Calculated properties

| formula | case | theory | remark | (+2/+1) charge transition level above the VBM of 4H-SiC [eV] |
|---|---|---|---|---|
| an O vacancy near the interface of SiO2 on the polar faces of 4H-SiC (model 3) | 3.2 Å into the amorphous SiO2 from interface 1, the Si face, (0001), of 4H-SiC against SiO2, at a site bonded to 2 Si | DFT-r2SCAN | one site in one model; a metastable level in HSE06; the same calculation in HSE06 missed its lab check | 0.13 |